Simulation summary

At the DFT-HSE06 level, oxygen-vacancy–fluorine complex near the amorphous SiO2/amorphous InGaZnO4 interface (model no. 2) (z = 1.2 Å into amorphous InGaZnO4, with z = 0 at interface 1) (remark: one site in one model; the defect moves or rebonds away from this site; a nearby site is lower; a lower structure may be missing; not checked against measurements) shows a ΔE_pass relative to F2 molecules, EF at mid-gap of a-InGaZnO4 (negative = exothermic) of -2.78 eV and an energy of reaction for passivation from HF with 1/2 H2 given off, Fermi energy at midgap of amorphous InGaZnO4 (negative = exothermic) of 0.12 eV.